First-principles data

[PBEsol+DMFT] Cr2WS2Se4 (Cm): largest paramagnetic-state d-shell local moment at long times = 0.140 μ_B, maximum instantaneous local moment of a d shell = 2.088 μ_B
[PBEsol+DMFT] nickel orthosilicate spinel, Te_Ni defect, 1 of 8 replaced: largest paramagnetic-state d-shell local moment at long times = 1.905 μ_B, maximum instantaneous local moment of a d shell = 1.937 μ_B
[PBEsol+DMFT] CrIr3 (Pm-3m), Pt_Cr defect, 25% Pt-doped: largest paramagnetic-state d-shell local moment at long times = 0.769 μ_B, maximum instantaneous local moment of a d shell = 2.216 μ_B
[PBEsol+DMFT] ScInMnSe3 (Cmcm), (1 1 0) slab, 3.7 Å thick layer (remark: not the ground state): largest paramagnetic-state d-shell local moment at long times = 4.159 μ_B, maximum instantaneous local moment of a d shell = 4.232 μ_B
[PBEsol+DMFT] CoPtCu2 (I4/mmm), (1 0 0) slab, 7.3 Å thick layer: largest paramagnetic-state d-shell local moment at long times = 1.890 μ_B, maximum instantaneous local moment of a d shell = 1.968 μ_B
[PBEsol+DMFT] Pt2NiAl3 (R3m): largest paramagnetic-state d-shell local moment at long times = 0.144 μ_B, maximum instantaneous local moment of a d shell = 1.032 μ_B
[PBEsol+DMFT] MnFe2Ni2 (C2/m): largest paramagnetic-state d-shell local moment at long times = 0.889 μ_B, maximum instantaneous local moment of a d shell = 2.131 μ_B, quasiparticle mass renormalization = 2.026
[PBEsol+DMFT] Zr3MnAl3Si2 (P-62m), (10-10) slab, 5.7 Å thick layer: largest paramagnetic-state d-shell local moment at long times = 0.798 μ_B, maximum instantaneous local moment of a d shell = 2.020 μ_B, quasiparticle mass renormalization = 1.319
[PBEsol+DMFT] FePt4 (I4/m), (100) surface, 6.1 Å film: largest paramagnetic-state d-shell local moment at long times = 3.031 μ_B, maximum instantaneous local moment of a d shell = 3.146 μ_B
[PBEsol+DMFT] TiIrCo4 (F-43m), Nb substituting for Ti, 12.5% Nb: largest paramagnetic-state d-shell local moment at long times = 0.604 μ_B, maximum instantaneous local moment of a d shell = 1.736 μ_B
[PBEsol+DMFT] BaCu3O4 (Cmmm): largest paramagnetic-state d-shell local moment at long times = 0.457 μ_B, maximum instantaneous local moment of a d shell = 0.909 μ_B
[PBEsol+DMFT] CdCoO2 (P4/mmm): largest paramagnetic-state d-shell local moment at long times = 2.919 μ_B, maximum instantaneous local moment of a d shell = 2.933 μ_B
[PBEsol+DMFT] Bi2O2Te (bismuth oxytelluride) (I4/mmm), Cu_Bi defect, 1 of 10 replaced: largest paramagnetic-state d-shell local moment at long times = 0.844 μ_B, maximum instantaneous local moment of a d shell = 0.941 μ_B
[PBEsol+DMFT] V (Pm-3n), (001) surface, 4.1 Å film: largest paramagnetic-state d-shell local moment at long times = 0.922 μ_B, maximum instantaneous local moment of a d shell = 2.198 μ_B, quasiparticle mass renormalization = 1.594
[PBEsol+DMFT] Cs2LiCrI6 (P-3m1), Se_I defect, 1 of 18 replaced: largest paramagnetic-state d-shell local moment at long times = 3.395 μ_B, maximum instantaneous local moment of a d shell = 3.573 μ_B
[PBEsol+DMFT] Ti2FeRh5B2 (P4/mbm): largest paramagnetic-state d-shell local moment at long times = 2.895 μ_B, maximum instantaneous local moment of a d shell = 3.029 μ_B
[PBEsol+DMFT] Ni3InSnS2 (R-3m): largest paramagnetic-state d-shell local moment at long times = 0.061 μ_B, maximum instantaneous local moment of a d shell = 0.982 μ_B
[PBEsol+DMFT] Nb2Co7 (C2/m): largest paramagnetic-state d-shell local moment at long times = 0.410 μ_B, maximum instantaneous local moment of a d shell = 1.748 μ_B, quasiparticle mass renormalization = 1.599
[PBEsol+DMFT] NiAs-type titanium monosulfide, Ta_Ti defect, 1 of 18 replaced: largest paramagnetic-state d-shell local moment at long times = 0.205 μ_B, maximum instantaneous local moment of a d shell = 1.623 μ_B
[PBEsol+DMFT] SrB2MnO6 (R-3), Mn_i^{0} defect, 40-atom supercell: largest paramagnetic-state d-shell local moment at long times = 4.774 μ_B, maximum instantaneous local moment of a d shell = 4.796 μ_B
[PBEsol+DMFT] Ti3Cr3CN5 (P3m1), B_N defect (site 1 of 5), 1 of 20 replaced (remark: not the ground state): largest paramagnetic-state d-shell local moment at long times = 2.800 μ_B, maximum instantaneous local moment of a d shell = 3.040 μ_B
[PBEsol+DMFT] CrGeO4 (I41md), (110) surface, 4.4 Å film: largest paramagnetic-state d-shell local moment at long times = 1.965 μ_B, maximum instantaneous local moment of a d shell = 2.333 μ_B
[PBEsol+DMFT] KMnF4 (potassium tetrafluoromanganate(III)) (P2_1/c), (0 1 0) slab, 3.8 Å thick layer: largest paramagnetic-state d-shell local moment at long times = 3.930 μ_B, maximum instantaneous local moment of a d shell = 3.986 μ_B
[PBEsol+DMFT] Cr2ZnC (R-3m), (11-20) slab, 4.2 Å thick layer: largest paramagnetic-state d-shell local moment at long times = 3.502 μ_B, maximum instantaneous local moment of a d shell = 3.729 μ_B